With r²SCAN, we obtain for Cs2AlGaC4O12 (P-1, No. 2) (remark: doubtful) a hole effective mass (harmonic mean over directions) of 4.844 m0.

Calculations on LaBiO2I2 (P4mm, No. 99) with evGW0@r2SCAN yield an optical reflectivity at a wavelength of 589 nm of 16.91 %, a refractive index at a wavelength of 589 nm of 2.397, an extinction coefficient k at 589 nm of 0.000, a refractive index at a wavelength of 193 nm of 2.763 and an extinction coefficient k at 193 nm of 1.839.

Calculations on Hg_In in alpha′-Ag3In (Pm-3m, No. 221) (1 in 8) with r²SCAN (remark: doubtful) yield a D(E) averaged from about 0.4 eV below to about 0.4 eV above EF of 0.301 states/eV per atom.

With r2SCAN+SOC, we obtain for the (110) surface of La5SiTe4 (I4/m) (14.2 Å film) a vacuum work function of 2.80 eV.

With LDA, we obtain for a neutral Ti-on-Si antisite (7-fold site) in TiCoNi2Si2 (P21/m) (24-atom cell, from the pure elements) (remark: doubtful: it includes the strain energy of another functional's geometry) an E_f of 1.15 eV.

With r²SCAN, we obtain for Sc3AsSe2 (C2/m, No. 12) a unit-cell edge length a of 6.699 Å, a b-axis lattice constant of 11.61 Å, a cell parameter along the c axis of 6.735 Å, a mass per unit volume of 4.944 g cm⁻³, a mean NN distance of 2.694 Å and a lattice angle β of the conventional cell of 109.4 degrees.

With r²SCAN, we obtain for Cu2AlFeS4 (copper aluminum iron sulfide) (I-4, No. 82) a D(E) averaged from about 0.4 eV below to about 0.4 eV above EF of 0.278 states/eV per atom, a near-EF spin polarization of -29.07 % and a maximum spin magnetic moment on a single atom of 3.642 μB.

Calculations on the (1 1 0) face of PtNiZn3 intermetallic (C2/c, No. 15) (8.2 Å film) with vdW-DF3-opt2 (remark: doubtful: it includes the strain energy of another functional's geometry) yield a surface energy per unit area of 1.56 J m⁻².

Calculations on Cu_Mg in MgZrN2 (magnesium zirconium nitride) (Pnma, No. 62) (1 in 8) with r²SCAN yield a total spin moment per cell of 1 μB and a maximum spin magnetic moment on a single atom of 0.485 μB.

Calculations on Ba2CaIn2Sb4 (barium calcium indium antimonide) (C2/m, No. 12) with MS1 (remark: doubtful) yield a D(E) averaged from about 0.4 eV below to about 0.4 eV above EF of 0.240 states/eV per atom.

Calculations on a sheet of PtVMoSe6 (Cm) (1 layer) with LDA yield a vacuum work function of 5.61 eV.

Calculations on the (0001) surface of Pd2SnSe3 (P-3m1) (15.0 Å film) with r2SCAN+SOC (remark: doubtful: it includes the strain energy of another functional's geometry) yield a surface energy per unit area of 0.28 J m⁻².

With HSE, we obtain for the (0001) surface of Co2Ga2Sn (P-3m1) (14.6 Å film) a vacuum work function of 4.65 eV.

With PBEsol+DMFT, we obtain for the (001) surface of YNiO3 (Pnma) (7.7 Å film) a theoretical energy band gap of 0.00 eV.

Calculations on Sb_Hf in Ba4HfO6 (barium hafnium oxide) (R-3c, No. 167) (1 in 4) with HSE yield a theoretical largest eigenvalue gap in the neighborhood of the Fermi level of 2.835 eV, a theoretical HOMO-LUMO energy gap ΔEHL of 0.921 eV, a total spin moment per cell of 1 μB and a maximum spin magnetic moment on a single atom of 0.195 μB.

With MS-PBEl, we obtain for Va_Bi^{×} in MgCo2BiO6 (magnesium cobalt bismuth oxide) (R3, No. 146) (40-atom cell, from the pure elements) (remark: doubtful: it includes the strain energy of another functional's geometry) an E_f of 3.81 eV.